First-principles data

With HSE06 on r2SCAN geometries, we obtain for an O atom (bonded to 1 In, 1 Ga and 2 Zn; 2.80 Å from the defect) at an O vacancy holding two H (charge +2; as one H on metal and a hydroxyl; the missing O was bonded to 2 In, 1 Ga and 1 Zn; nearest metals In at 2.0 Å, Zn at 2.1 Å, Ga at 2.3 Å, In at 2.8 Å and Zn at 3.2 Å) in InGaZnO4 in the amorphous state (remark: such values missed their lab check; a learned potential made the glass; the sign means little, as η is near 1) a nuclear quadrupole coupling constant C_Q of ¹⁷O of 2.34 MHz.
With HSE06 on r2SCAN geometries, we obtain for an O atom (bonded to 2 Ga; to 4 Ga without the defect; 1.98 Å from the defect) at an O vacancy (charge +2; the missing O was bonded to 4 Ga; nearest metals Ga at 1.9 Å, Ga at 2.1 Å, Ga at 2.4 Å, Ga at 2.6 Å and Ga at 3.1 Å) in amorphous Ga2O3 (remark: such values missed their lab check; a learned potential made the glass) a nuclear quadrupole coupling constant C_Q of ¹⁷O of 5.02 MHz.
With r2SCAN meta-GGA, we obtain for an O atom (bonded to 1 In, 1 Ga and 1 Zn; to 1 In, 1 Ga and 2 Zn without the defect; 2.87 Å from the defect) at an O vacancy holding two H (charge +2; as one H on metal and a hydroxyl; the missing O was bonded to 1 In and 3 Zn; nearest metals Zn at 1.9 Å, Zn at 2.0 Å, Zn at 2.4 Å, In at 2.6 Å and Ga at 3.1 Å) in amorphous In-Ga-Zn oxide (In:Ga:Zn = 1:1:4) (remark: such values missed their lab check; a learned potential made the glass) a nuclear quadrupole coupling constant C_Q of ¹⁷O of 4.30 MHz and an EFG tensor asymmetry of 0.59.
With r2SCAN meta-GGA, we obtain for an O atom (bonded to 1 In, 1 Ga and 2 Zn at 1.88 to 2.25 Å) in amorphous In-Ga-Zn-O (In:Ga:Zn = 1:3:6) (undefected host, quenched structure no. 2) (remark: such values missed their lab check; a learned potential made the glass) a nuclear quadrupole coupling constant C_Q of ¹⁷O of -2.24 MHz and an EFG tensor asymmetry of 0.89.